[r²SCAN+U] Y2Mo2O7 in I41/a: thermal expansion at 300 K (a) = 8.7 ppm/K, thermal expansion at 300 K (b) = 8.7 ppm/K, thermal expansion at 300 K (c) = 11.4 ppm/K
[HSE06 + SOC] AgCu₂TaS₄ in P-42m, conduction-band electrons: Seebeck coefficient at 600 K (doping 1e+18 per cm³) = -659 μV/K, Seebeck coefficient at 600 K (doping 1e+19 per cm³) = -461 μV/K, Seebeck coefficient at 600 K (doping 1e+20 per cm³) = -274 μV/K, Seebeck coefficient at 600 K (doping 1e+21 per cm³) = -123 μV/K